Simulation summary

1. wurtzite BP (P63mc), -3% uniaxial strain along [11-20]: GFN1-xTB (tight binding) elastic strain energy 12.20 meV/atom, uniaxial stress (+ tensile, − compressive) -11.12 GPa
2. Hf2ZrNb2N5 (Immm), +2.25% (001) biaxial strain: PET-OMAD-S (machine-learned potential) elastic strain energy 15.24 meV/atom, direction-averaged in-plane stress σ_ip (positive for tension) 9.516 GPa
3. wurtzite SiC, +2.4% biaxial strain in (10-10), no Poisson relaxation: MEAM (force field) elastic strain energy 20.32 meV/atom, direction-averaged in-plane stress σ_ip (positive for tension) 12.46 GPa
4. Cu4Ag2GaSn (Amm2), +2% biaxial strain in (010), no Poisson relaxation: MACE-MPA-0 (machine-learned potential) elastic strain energy 7.197 meV/atom, direction-averaged in-plane stress σ_ip (positive for tension) 3.564 GPa
5. SnGeO4 (Cmmm), +3% (001) biaxial strain: rev-vdW-DF2 elastic strain energy 16.38 meV/atom, direction-averaged in-plane stress σ_ip (positive for tension) 7.258 GPa
6. GeSi7 (R3), +1.6% (0001) biaxial strain: r2SCAN meta-GGA elastic strain energy 5.861 meV/atom, direction-averaged in-plane stress σ_ip (positive for tension) 3.079 GPa
7. HfO2 (P4_2/nmc), uniaxial [001] strain of -2%: PET-OMAD-S (machine-learned potential) elastic strain energy 3.988 meV/atom, uniaxial stress (+ tensile, − compressive) -6.098 GPa
8. SiO2 (C2), +1.5% biaxial strain in the (001) plane, other dimensions held: PET-OMat-S+D3(BJ) (machine-learned potential) elastic strain energy 3.313 meV/atom, direction-averaged in-plane stress σ_ip (positive for tension) 2.029 GPa